Computed values

Fr2AgCuF6 (I4/mmm) | r²SCAN | mean electron mass 1.70 electron masses
Li2CeN2 (P-3m1) | r²SCAN | mean electron mass 11.00 electron masses
NpPuO6 (P-1) | r2SCAN+rVV10 | mean electron mass 8.70 electron masses
HgMnSe2 (P3m1) | r2SCAN+rVV10 | mean electron mass 0.66 electron masses
KAgScBr6 (C2) | r2SCAN+rVV10 | mean electron mass 6.10 electron masses
Cs2KUTe4 (P2/m) | r2SCAN+rVV10 | mean electron mass 3.50 electron masses
Rb2AgAu3I8 (C2/c) | r2SCAN+rVV10 | mean electron mass 0.81 electron masses
CdSnSbP (Cc) | r2SCAN+rVV10 | mean electron mass 0.04 electron masses
BaSr2F8 (Cm) | r²SCAN | mean electron mass 46.00 electron masses
VO2 (P1) | r2SCAN+U | mean electron mass 4.90 electron masses
C11H7NO6 (P-1) | r2SCAN+rVV10 | mean electron mass 6.20 electron masses
LiOH (P4/nmm) | r2SCAN+rVV10 | mean electron mass 0.69 electron masses